Simulation summary

According to HSE06, an O vacancy decorated with NH near the interface of amorphous SiO2 on amorphous InGaZnO4 (3.3 Å into the amorphous InGaZnO4 from interface 1) (remark: one site in one model; shallow levels aren't counted; the passivant doesn't stay bonded at the defect; includes a wider rearrangement of the stack) has a stable charge with the Fermi level at the VBM of amorphous InGaZnO4 of 4 e and a stable charge with the Fermi level at the CBM of amorphous InGaZnO4 of 0.00 e.

At the HISS level, near-interfacial V_O in an amorphous Al2O3/InGaZnO4 bilayer, both layers amorphous (6.6 Å into the amorphous InGaZnO4 from interface 2) (remark: one site in one model; shallow levels aren't counted; includes a wider rearrangement of the stack; a lower structure may be missing) shows a stable charge with the Fermi level at the VBM of amorphous InGaZnO4 of 2 e and a stable charge with the Fermi level at the CBM of amorphous InGaZnO4 of 0.00 e.